DFT results

CdPtIr5La2 (Cm), 20 GPa / r²SCAN / volume 18 Å^3/atom
Sc2SiO5 (Pnma) / MACE-MPA-0 (machine-learned potential) (remark: without LO-TO splitting) / highest phonon wavenumber at q = 0 (without LO–TO splitting) 983 cm⁻¹
Pd6MnZn (P4/mmm) / MACE-MPA-0 (machine-learned potential) / volume 15 Å^3/atom
FeTiO3 (R-3c) / GGA-PBEsol (remark: not the ground state) / electronic density of states near the Fermi level (within about 0.2 eV) 0.485 states/eV per atom / near-E_F spin polarization -91.40 % / maximum local spin moment 3.494 Bohr magnetons [expt.: FeTiO3 (ilmenite, R-3): ordered moment = 4 μB (for Fe)]
In7Te (Fm-3m) / r²SCAN / heat of formation 0.0 eV/atom
Fe2MgB2 (I4/mmm) / GGA-PBEsol / electronic density of states near the Fermi level (within about 0.4 eV) 0.508 states/eV per atom / maximum local spin moment 1.333 Bohr magnetons / E_MAE (easy axis > 0) 0.095 meV/atom / K_MCA (> 0 for an easy axis) 1.561 MJ/m³ / m_L (most magnetic element) 0.042 Bohr magnetons
Ag3AuZn (Cm) / HSE / calculated energy gap 0.0 eV
XeF3 (P21/c) / r2SCAN+D3(BJ) / volume 18 Å^3/atom